Na₂ZrSe₃ (space group C2/m) by r2SCAN meta-GGA → distance to the next valence band 0.00 eV